When interstitial H near the interface of amorphous Al2O3 on β-Ga2O3(-201) (1.1 Å inside a-Al₂O₃ from interface 2, coordinated by 1 O (q = +1) or 1 Ga (q = -1)) is calculated with HSE06 (remark: one site in one model; one charge is only metastable; the H stays a proton, with its electrons on the stack's own atoms; this method missed its lab check; includes rebonding), the vertical level above valence band of β-Ga2O3 (charge 0 to +1) is 2.69 eV, the relaxation energy after the vertical transition (charge 0 to +1) is 2.61 eV and the mass-weighted displacement ΔQ between the charge states (+1/0) is 6.9 amu^½ Å.